DFT results

compound; theory; remark; electron barrier height [eV]; hole barrier height [eV]
cubic CoSi2(110) on top of cubic InSb(110); r2SCAN+rVV10 with HSE06 band edges; this method failed a lab check: a barrier's change between two metals on one substrate; -0.0741; 0.163